DFT results

PBEsol ΔSCF on r2SCAN+rVV10 geometries run on hydroxylated monoclinic HfO2 (001) facet with 7.6 μ-OH groups per nm², N atom (bonded to 3 H, and to Hf of the surface; donating an H bond to O) of intact adsorbed NH3, adsorbate coverage of 0.95 per nm² (remark: not checked against measurements) finished: core-level N 1s binding-energy shift (relative to N bonded to 3 H in gaseous NH3) = -0.36 eV
r2SCAN ΔSCF on r2SCAN+rVV10 geometries run on amorphous SiO2 with 4.1 Si-CH3 per nm², N atom (in a molecule with no bond to the surface; bonded to 2 C and Zr; one of 3 alike) of intact adsorbed ZrCp(NMe2)3, coverage 0.69 per nm² (remark: not checked against measurements; one small patch, and a learned potential made the glass) finished: core-level N 1s binding-energy shift (relative to N bonded to 2 C and Zr in gaseous ZrCp(NMe2)3, a mean over 3 such atoms) = -0.74 eV, initial-state part of the N 1s shift (relative to N bonded to 2 C and Zr in gaseous ZrCp(NMe2)3, a mean over 3 such atoms) = -0.05 eV, final-state (screening) part of the N 1s shift (relative to N bonded to 2 C and Zr in gaseous ZrCp(NMe2)3, a mean over 3 such atoms) = -0.69 eV
r2SCAN ΔSCF on r2SCAN+rVV10 geometries run on bare AlN (10-10) substrate, N atom (in C4H12N2Sn; bonded to 2 C and Sn, and to Al of the surface) of reacted Sn(NMe2)4 (split into C4H12N2Sn (on Al and N), C2H6N (on Al and N) and C2H6N (on Al)), adsorbate coverage of 0.59 per nm² (remark: not checked against measurements; other products may be lower) finished: core-level N 1s binding-energy shift (relative to N bonded to 2 C and Sn in gaseous Sn(NMe2)4) = -0.57 eV, initial-state part of the N 1s shift (relative to N bonded to 2 C and Sn in gaseous Sn(NMe2)4) = 0.48 eV, final-state (screening) part of the N 1s shift (relative to N bonded to 2 C and Sn in gaseous Sn(NMe2)4) = -1.05 eV
HSE06 ΔSCF run on Al0.25Ga0.75N with Si3N4 films on its polar faces, N atom (bonded to 2 Al at 1.83 to 1.84 Å and 2 Ga at 1.91 to 2.20 Å; 2.5 Å from the defect's centre; 1.5 Å into the Al0.25Ga0.75N from the interface at the N face (000-1) of Al0.25Ga0.75N) at an N vacancy (charge -1; 3.3 Å into the Al0.25Ga0.75N from the interface at the N face (000-1) of Al0.25Ga0.75N) in a stack (remark: atoms' shifts narrowly missed their lab check; one small model of the interface) finished: core-level N 1s binding-energy shift (relative to the same atom without the defect) = -1.94 eV